Simulation summary

Au2AgZn [P4/mmm], 4 GPa | HISS (remark: without LO-TO splitting) | ω_max(Γ): 182 cm⁻¹
CuAl2-type FeGe2, 9 GPa | DFT-HSE06 (remark: doubtful; without LO-TO splitting) | ω_max(Γ): 336 cm⁻¹
CsPbBr3 [R-3c], +1.5% equibiaxial strain in (0001) | DFT-HSE06 (remark: without LO-TO splitting) | ω_max(Γ): 150 cm⁻¹
ottemannite (Sn2S3), uniaxial strain ε = +0.5% along [010] | PET-MAD-S 1.6 (machine-learned potential) (remark: without LO-TO splitting) | ω_max(Γ): 322 cm⁻¹
MgTaCu4 [F-43m] | DFT-PBEsol (remark: without LO-TO splitting) | ω_max(Γ): 351 cm⁻¹
BaSrCdAs2 [Cmc21] | r2SCAN+D3(BJ)-ATM (remark: without LO-TO splitting) | ω_max(Γ): 178 cm⁻¹
Ti3As4 [I-43d] | DFT-r2SCAN (remark: without LO-TO splitting) | ω_max(Γ): 241 cm⁻¹
Mg3ZnSe4 [Amm2], -1% biaxial strain in the (010) plane | DFT-PBEsol (remark: without LO-TO splitting) | ω_max(Γ): 314 cm⁻¹
antiperovskite Co4N, +0.8% equibiaxial strain in (001) | DFT-r2SCAN (remark: without LO-TO splitting) | ω_max(Γ): 689 cm⁻¹
FrNa2AsS4 [I-42m] | PET-MAD-S 1.6 (machine-learned potential) (remark: without LO-TO splitting) | ω_max(Γ): 390 cm⁻¹
Mg4S2SeTe [Cm] | DFT-r2SCAN (remark: without LO-TO splitting) | ω_max(Γ): 331 cm⁻¹
Zr2TiSn [P4/mmm] | DFT-PBEsol (remark: without LO-TO splitting) | ω_max(Γ): 223 cm⁻¹
Y6P3TeSe2 [C2/m], using the Sc6P3TeSe2 cell parameters | DFT-r2SCAN (remark: without LO-TO splitting) | ω_max(Γ): 406 cm⁻¹
Ba4TeSI2 [P2/m] | PET-OMat-S (machine-learned potential) (remark: without LO-TO splitting) | ω_max(Γ): 182 cm⁻¹
LaCoNiB2 [I-4m2] | DFT-HSE06 (remark: without LO-TO splitting) | ω_max(Γ): 577 cm⁻¹
Rb2Zn2OSe2 [C2/m], +2% uniaxial strain along [100], other dimensions held | DFT-r2SCAN (remark: without LO-TO splitting) | ω_max(Γ): 624 cm⁻¹
Zn4SSe3 [P3m1], at 1.5 GPa | DFT-HSE06 (remark: without LO-TO splitting) | ω_max(Γ): 322 cm⁻¹
InLa2 [Cmcm] | DFT-PBEsol (remark: without LO-TO splitting) | ω_max(Γ): 129 cm⁻¹
Mg2Hf2AsP3 [Pm] | MACE-MPA-0 (machine-learned potential) (remark: without LO-TO splitting) | ω_max(Γ): 304 cm⁻¹
Sr4ZnO5 [I4/mmm] | MACE-MPA-0 (machine-learned potential) (remark: without LO-TO splitting) | ω_max(Γ): 608 cm⁻¹
TiMo2Se6 [P3m1], -0.5% equibiaxial strain in (0001) | rVV10 (remark: without LO-TO splitting) | ω_max(Γ): 322 cm⁻¹
TiCo2Al [Fm-3m], using the TiAg2Al cell parameters | DFT-r2SCAN (remark: doubtful; without LO-TO splitting) | ω_max(Γ): 201 cm⁻¹
Cd3ZnS3Se [R3m] | DFT (LDA) (remark: without LO-TO splitting) | ω_max(Γ): 300 cm⁻¹
HfFeNiSi2 [I-4m2], -2.4% uniaxial deformation along [001], cell otherwise fixed | DFT-HSE06 (remark: without LO-TO splitting) | ω_max(Γ): 575 cm⁻¹
Au2SbTe [Amm2] | DFT-PBEsol (remark: without LO-TO splitting) | ω_max(Γ): 163 cm⁻¹
CuSc2ZrO [P4/mmm] | DFT-PBEsol (remark: without LO-TO splitting) | ω_max(Γ): 567 cm⁻¹
Li2CdGeSe2S2 [P1] | MACE-MPA-0 (machine-learned potential) (remark: without LO-TO splitting) | ω_max(Γ): 350 cm⁻¹
CH5NO2 [Pc] | PET-MAD-S 1.6+D3(BJ) (machine-learned potential) (remark: without LO-TO splitting) | ω_max(Γ): 3243 cm⁻¹
LaScTa2O8 [C2], ε_biax = -3% in the (100) plane, all other strains zero | DFT-PBEsol (remark: without LO-TO splitting) | ω_max(Γ): 827 cm⁻¹
Hf2TaInC [P4/mmm] | DFT-r2SCAN (remark: without LO-TO splitting) | ω_max(Γ): 672 cm⁻¹
Ru2Pt [P-6m2] | DFT-r2SCAN (remark: without LO-TO splitting) | ω_max(Γ): 283 cm⁻¹
V4WOs [Cmmm] | DFT-PBEsol (remark: without LO-TO splitting) | ω_max(Γ): 345 cm⁻¹